First-principles data

We ran RPBE on rescaled r2SCAN geometries on He trapped at a vacancy of Rh in RhAl [Pm-3m] (remark: not checked against measurements) and found that its base-10 logarithm of the number of vacancies per host atom needed to bind half of the helium atoms at 100 °C is -51.0, its base-10 logarithm of the number of vacancies per host atom needed to bind half of the helium atoms at 400 °C is -27.9 and its base-10 logarithm of the number of vacancies per host atom needed to bind half of the helium atoms at 800 °C is -17.2.